Formula & Symmetry & Theory & Formation enthalpy [eV atom⁻¹] \\
\hline
MnPO$_4$·6H$_2$O & No. 9 & r2SCAN+U+rVV10 & -1.37 \\